Compound	Space group	Case	Functional	Remark	γ_surf [J/m²]
HfIr7N16	P1	(11-1) surface	r²SCAN	-	1.47
barium bismuth niobium oxide (Ba2BiNbO6)	R-3	(10-11) surface plane	r²SCAN	-	0.61
kesterite-type Ag2ZnGeSe4 (110) surface	-	-	r2SCAN+rVV10	perhaps lowered by a distortion	0.58
RbTl3(IO3)6 (011) surface	P-1	-	r²SCAN	-	0.31